Computed values

DFT-PBEsol run on α-Hf finished: density of electronic states g(E) within roughly 0.2 eV on either side of the Fermi level = 0.795 states/eV per atom, mean Fermi velocity ⟨vF⟩ = 3.948 10⁵ m/s, Hill shear modulus = 56.19 GPa, VRH Young's modulus = 145.0 GPa, elastic stiffness constant C11 = 190.0 GPa, elastic stiffness constant C12 = 76.62 GPa [measured: shear modulus 56 GPa (hcp, polycrystal, 298 K), Young's modulus 141 GPa (97.0 wt% Hf, 2.8 wt% Zr), C11 181.1 GPa (α, hcp, single crystal, 298 K, adiabatic), C12 77.2 GPa (single crystal, 298 K)]
DFT-r2SCAN run on fluorite-type CoSi2 (space group Fm-3m), -1% uniaxial strain along [001] finished: density of electronic states g(E) within roughly 0.2 eV on either side of the Fermi level = 0.320 states/eV per atom, mean Fermi velocity ⟨vF⟩ = 7.876 10⁵ m/s, isotropically averaged Drude plasma energy = 6.561 eV, ħω_p,ab = 6.588 eV, Drude ħω_p (c-axis component) = 6.506 eV, direction-averaged ρλ = 9.313 10⁻¹⁶ Ω m² [measured: unstrained CoSi2 (Fm-3m): plasma energy 5.8 eV (optical)]
AM05 run on TaMo (space group Pm-3m), on the lattice of WMo finished: density of electronic states g(E) within roughly 0.2 eV on either side of the Fermi level = 0.524 states/eV per atom
DFT-PBEsol run on TaVN2 (space group P-6m2) (remark: doubtful) finished: density of electronic states g(E) within roughly 0.2 eV on either side of the Fermi level = 0.088 states/eV per atom
DFT-PBE run on L12-ordered Au3Ag (remark: doubtful) finished: density of electronic states g(E) within roughly 0.2 eV on either side of the Fermi level = 0.330 states/eV per atom
MS2 run on TaC (space group P-62m), on the lattice of TaN finished: density of electronic states g(E) within roughly 0.2 eV on either side of the Fermi level = 0.630 states/eV per atom
DFT-r2SCAN run on Ru3Ir (space group P-6m2) finished: density of electronic states g(E) within roughly 0.2 eV on either side of the Fermi level = 0.737 states/eV per atom, mean Fermi velocity ⟨vF⟩ = 6.261 10⁵ m/s, isotropically averaged Drude plasma energy = 8.046 eV, ħω_p,ab = 8.418 eV, Drude ħω_p (c-axis component) = 7.246 eV, direction-averaged ρλ = 5.313 10⁻¹⁶ Ω m²
DFT-PBEsol run on MoRuSi (space group F-43m) finished: density of electronic states g(E) within roughly 0.2 eV on either side of the Fermi level = 0.176 states/eV per atom, mean Fermi velocity ⟨vF⟩ = 3.639 10⁵ m/s, Hill shear modulus = 80.58 GPa, VRH Young's modulus = 216.4 GPa, elastic stiffness constant C11 = 307.1 GPa, elastic stiffness constant C12 = 190.4 GPa
rSCAN run on ordered Ta0.5Nb0.5Ge (space group P-6m2) finished: density of electronic states g(E) within roughly 0.2 eV on either side of the Fermi level = 0.859 states/eV per atom, mean Fermi velocity ⟨vF⟩ = 3.857 10⁵ m/s
DFT-PBEsol run on TiLi2Al (space group Fm-3m) finished: density of electronic states g(E) within roughly 0.2 eV on either side of the Fermi level = 0.573 states/eV per atom, mean Fermi velocity ⟨vF⟩ = 3.379 10⁵ m/s, Hill shear modulus = 49.10 GPa, VRH Young's modulus = 116.4 GPa, elastic stiffness constant C11 = 95.49 GPa, elastic stiffness constant C12 = 44.83 GPa
DFT-r2SCAN run on rock-salt HfC (space group Fm-3m), +2% biaxial strain in the (001) plane, other dimensions held finished: density of electronic states g(E) within roughly 0.2 eV on either side of the Fermi level = 0.121 states/eV per atom, strain energy per atom = 18.25 meV/atom, average in-plane stress (tensile positive) = 11.12 GPa
DFT-PBEsol run on YB6 (space group Pm-3m), at 10 GPa finished: density of electronic states g(E) within roughly 0.2 eV on either side of the Fermi level = 0.115 states/eV per atom